DFT results

crystal	space group	functional	formation energy [eV/atom]
Fe5Te4	I4/m	r2SCAN	-0.07
hexagonal RePt	P6₃/mmc, no. 194	r2SCAN	0.02